Calculated properties

Within HSE06, a (110)-oriented film of MgNi2Ga intermetallic (about 8 Å thick, with In for the outermost Ga) is found to have a work function Φ of 4.17 eV. The (110) surface of TaPt (Cmcm) (5.4 Å film) was studied in N12, where its density of states within about 0.2 eV of the Fermi energy equals 1.043 states/eV per atom. Within AM05, the point defect La_Y in YRu2CP (C2/c) (1 in 6) is found to have a density of states within about 0.4 eV of the Fermi energy of 0.375 states/eV per atom. Within HISS, Ti3Cu2Al4 intermetallic (C2/m) is found to have a density of states within about 0.2 eV of the Fermi energy of 0.349 states/eV per atom. Within r2SCAN, NbNi2Zn3 intermetallic (P4/mmm) is found to have an a of 2.878 angstrom and a c of 9.420 angstrom. Within BEEF-vdW, the point defect Au_Pd^× in palladium gold phosphide (Pd3AuP8) (R-3) (24-atom cell, from the pure elements) (remark: doubtful: it includes the strain energy of another functional's geometry) is found to have an energy of formation of 1.54 eV. Within MS-B86bl, the point defect Ge_As (next to 3 Pd and 6 Y) in yttrium palladium arsenide (YPdAs) (P31m) (1 in 9) (remark: doubtful: it includes the strain energy of another functional's geometry) is found to have a substitutional energy of 0.72 eV. Within r2SCAN, the point defect Co_Rh in TiRhAl5 intermetallic (P4/mmm) (1 in 4) is found to have an a of 4.099 angstrom, a c of 6.563 angstrom, an average distance from the dopant site to its 8 nearest neighbors of 2.411 angstrom and a relative change in volume per atom of -1.371 %. potassium platinum gold oxide (K5PtAuO2) (P4/mmm) was studied in MACE-MPA-0 (machine-learned potential), where its ΔHf equals -0.84 eV per atom. ordered MgSe0.5S0.5 (Fmm2) was studied in PET-MAD-S 1.6 (machine-learned potential), where its cell volume per atom equals 30.8 Å³/atom. The point defect Ga_Zr^× (site 1 of 2) in ordered Zr3Ga0.5Al0.5 (P-6m2) (48-atom cell) was studied in r²SCAN+SOC, where its density of states within about 0.4 eV of the Fermi energy equals 0.817 states/eV per atom. The (11-20) surface of CsLaSTe (R3m) (11.2 Å film) was studied in r2SCAN, where its valence band maximum below the vacuum level equals 4.09 eV. potassium thallium chloride (KTlCl4) (I4_1/a) was studied in PBEsol, where its ΔHf equals -1.17 eV per atom. In3Al2NP4 (Cm) was studied in HSE06, where its calculated minimum direct energy gap equals 1.261 eV. Within HSE06, the point defect Cs_K in defect pyrochlore potassium niobium oxide (1 in 8) is found to have a calculated largest spacing between adjacent energy levels near the Fermi level of 4.610 eV and a calculated highest occupied to lowest unoccupied eigenvalue gap of 4.610 eV. A neutral S vacancy (site 2 of 5) in Cd4Zn2S5Te (P3m1) (36-atom cell, from the pure elements) was studied in r²SCAN+rVV10, where its energy of formation equals 3.11 eV. An atomically thin sheet of MnSn2O2Cl2 was studied in PBEsol, where its valence band maximum below the vacuum level equals 4.63 eV. Within vdW-DF3-opt2, the (0001) surface plane of Bi2S3 (bismuth trisulfide) (R-3c) (12.4 Å film) is found to have an EA of 3.74 eV. Within DD-r²SCANH, the point defect As_S (site 1 of 3) in hafnium tin sulfide (HfSn2S6) (P-3m1) (1 in 24) is found to have a calculated largest spacing between adjacent energy levels near the Fermi level of 0.712 eV, a calculated highest occupied to lowest unoccupied eigenvalue gap of 0.000 eV, a net spin magnetisation per cell of 1 μB and a maximum local spin moment of 0.296 μB. A neutral Sn-on-Ga antisite in In2Ga2SnO8 (C2/m) (39-atom cell, from the pure elements) was studied in PBEsol, where its energy of formation equals 1.20 eV. Bi3CuSiSe7 (P63) was studied in PBEsol, where its ΔHf equals -0.33 eV per atom. The point defect Si_As in LiFeAs2O7 (C2) (1 in 6) was studied in r2SCAN, where its substitutional energy equals -3.34 eV. A sheet of Sc2Sb2Se3Te3 was studied in WC (remark: doubtful), where its EA equals 4.17 eV. Within PBEsol, the (010) surface plane of SrWO4 (strontium tungstate) (P2/c) (5.8 Å film) is found to have a mean nearest-neighbor separation of 1.884 angstrom, a vertical distance between the film's topmost and bottommost nuclei of 4.750 angstrom and a shortest interatomic distance d_min of 1.767 angstrom.